| crystal | space group | case | method | remark | result |
|---|---|---|---|---|---|
| monoclinic hafnium oxide | #14 | S(O)-Al(Hf) | hybrid DFT (HSE06) | a level of Al_Hf–S_O may be missing | metastable (+1/0) defect level above the top of the valence band 2.72 eV; metastable (+1/0) defect level below the bottom of the conduction band 2.97 eV; metastable (0/-1) defect level above the top of the valence band 1.75 eV; metastable (0/-1) defect level below the bottom of the conduction band 3.94 eV |
| monoclinic zirconia | - | Nb(Zr)-Ca(Zr) | hybrid DFT (HSE06) | - | metastable (0/-1) defect level above the top of the valence band 0.73 eV; metastable (0/-1) defect level below the bottom of the conduction band 4.48 eV |